DFT results

| Compound | Symmetry | Case | Method | Remark | Anisotropic component (A∥ − A_iso)/2 of the ⁹¹Zr hyperfine tensor [MHz] |
|---|---|---|---|---|---|
| HfZrO4 | Pc | Fe on Hf's site, polar orthorhombic phase, Hf and Zr in alternate (001) planes, charge +1, spin 5/2, about C1 symmetry, nucleus: Zr with 7 O at 2.03 to 2.25 Å, 3.31 Å from the atom with the most spin | DD-PBE0 on HSE06 geometries | hardly checked against measurements for such a metal; a lower, rearranged state exists; the isotropic part lacks core polarization | -0.36 |
| monoclinic zirconium(IV) oxide | P2_1/c | chlorine atom occupying an oxygen lattice site complexed with a niobium atom occupying a zirconium lattice site, charge +1, spin 1/2, on the O site with 3 Zr at a mean 2.09 Å, about C1 symmetry, nucleus: Zr with 7 O at 2.04 to 2.26 Å, 3.35 Å from the atom with the most spin | r²SCAN on HSE06 geometries | hardly checked against measurements for such a metal; the isotropic part lacks core polarization; in a test radical the isotropic part was over 25% off the all-electron value | 0.58 |
| zircon-type ZrSiO4 | - | yttrium atom occupying a zirconium lattice site, charge 0, spin 1/2, about C1 symmetry, nucleus: Zr with 8 O at 2.06 to 2.31 Å, 2.13 Å from the atom with the most spin | HSE06 hybrid DFT | the defect's images may have set the spin's place; the isotropic part lacks core polarization | 0.54 |